First-principles data

Pt-Cu-In compound Pt<sub>2</sub>CuIn<sub>4</sub> (R-3m, No. 166), silver dopant on a platinum site, 1 in 8; MS-PBEl (remark: doubtful: it includes the strain energy of another functional's geometry); ΔE<sub>sub</sub>: 1.24 eV
Ba<sub>5</sub>Sb<sub>4</sub> (barium antimonide) (P2<sub>1</sub>/c, No. 14), bismuth dopant on an antimony site (7-fold site), 1 in 16; DFT (r2SCAN); ΔE<sub>sub</sub>: 0.34 eV